With ωB97M-V//r2SCAN+rVV10, we obtain for the etch step (*Si)SiF3 + HF(g) + HF(g) → *SiH + HF(g) + SiF4(g) (HF breaking the last Si-Si back bond, with a second HF as the proton's relay; once the site has reacted with 2 HF) on Si(111) with one H on each top Si atom (1.15 nm² slab cell) (remark: not checked against measurements) an E_ads of both molecules together before reaction (negative if bound) of -0.61 eV, an overall reaction energy, separated reactants to separated products of -1.70 eV, a reaction energy before product desorption, relative to the separated reactants of -2.21 eV and a desorption energy of the two gaseous products together of 0.52 eV.
Calculations on the etch step (*O)3Ge(OH) + HF(g) + H2O(g) → (*O)3GeF + H2O(g) + H2O(g) (HF replacing OH, with H2O as the proton's relay; Ge in place of the reacting Si atom) on α-cristobalite SiO2(101) with 4.9 single silanols per nm² (1.63 nm² cell) with rev-vdW-DF2//r2SCAN+rVV10 (remark: not checked against measurements) yield an energy of co-adsorption of both molecules prior to reaction (exothermic negative) of -1.27 eV, an overall reaction energy (isolated reactants to isolated products) of -0.07 eV, an energy of the adsorbed products relative to the separated reactants of -1.10 eV and a desorption energy E_des of both gas-phase products of 1.03 eV.